First-principles data

Cs2ScI5 [P4/mmm]; BLYP; E_form -1.53 eV atom⁻¹
Fe5Al2Si [Fmmm]; PET-OMat-S (machine-learned potential); E_form -0.33 eV atom⁻¹
IrRuZnGa [F-43m]; PET-OMat-S (machine-learned potential); E_form -0.21 eV atom⁻¹
Ta5CrMn6 [Immm]; MACE-MPA-0 (machine-learned potential); E_form -0.21 eV atom⁻¹